[ωB97M-V//ωB97X-D3(BJ)] gaseous Cr(CO)3(PMe3), name: tricarbonyl(trimethylphosphine)chromium (remark: not checked against measurements; a ground state's spin is unsure): EA (adiabatic) = 0.80 eV
[r2SCAN-D4//ωB97X-D3(BJ)] gaseous MoCp(CO), name: carbonyl(cyclopentadienyl)molybdenum (remark: a ground state's spin is unsure): EA (adiabatic) = 0.90 eV